First-principles data

a learned potential (on structures that it relaxed and DFT didn't) predicts that TiNb3O6 (R-3) (ion: Li, by: interstitial, directions: 1) has a ML-potential diffusion barrier for interstitial lithium along the most favourable path of 0.74 eV.